Simulation summary

HSE06 run on O vacancy with added OH near the interface of nitrided SiO2 on the polar faces of 4H-SiC, nitrided a-SiO₂ on 4H-SiC(0001), Si face, interface 1, 0.9 Å into the SiO₂ (remark: one site in one model; shallow levels aren't counted; a lower structure may be missing) finished: favoured charge state with the Fermi energy at the 4H-SiC VBM = 1 e, stable charge q for a Fermi energy at the 4H-SiC conduction-band edge = -1 e